DFT results

Q: What does DFT (r2SCAN) give for GeTa16Mo8Se47 in Cm (remark: the magnetic order is undecided)?
A: The max. atomic moment is 0.25 μB and the magnetic polarization J is 0.01 T.

Q: What does hybrid DFT (HSE06) give for RuP4O11 in P-1?
A: The theoretical band gap Eg is 3.7 eV.